[DFT-LDA] ilmenite NdAlO3, fully relaxed (remark: not checked against measurements; the ilmenite-type cell's phonons weren't tested): energy above the perovskite phase = 1479.4 meV per formula unit
[DFT-LDA] defect pyrochlore CaHfO3, fully relaxed (remark: not checked against measurements; the defect-pyrochlore cell is probably only metastable; the defect-pyrochlore cell is partly reconstructed; the defect-pyrochlore cell's phonons weren't tested): energy above the perovskite phase = 1092.4 meV per formula unit